First-principles data

Within harmonic transition-state theory on rev-vdW-DF2, the reaction Si(CH3)(OH)* → SiCH3* + OH* on Mo(110) (remark: this method missed its lab check on barriers) is found to have a log10 of the rate constant of the forward reaction in s⁻¹ at 200 °C of 11.0, a log10 of the rate constant of the forward reaction in s⁻¹ at 300 °C of 11.4, a log10 of the rate constant of the forward reaction in s⁻¹ at 400 °C of 11.6 and a log10 of the site-normalized backward rate constant in s⁻¹ at unit coverages, 300 °C of 4.6.
the elementary step CH3C(C)CC(CH2)CH2* + O* → CH3C(C)CC(CH)CH2* + OH* on Ru(10-15) was studied in harmonic transition-state theory on rev-vdW-DF2 (remark: this method missed its lab check on barriers), where its log10 of the forward rate coefficient in s⁻¹ per surface site at 200 °C, for unit coverages of the reactants equals -1.8, its log10 of the forward rate coefficient in s⁻¹ per surface site at 300 °C, for unit coverages of the reactants equals 0.9, its log10 of the forward rate coefficient in s⁻¹ per surface site at 400 °C, for unit coverages of the reactants equals 2.8 and its log10 of the site-normalized backward rate constant in s⁻¹ at unit coverages, 300 °C equals 3.0.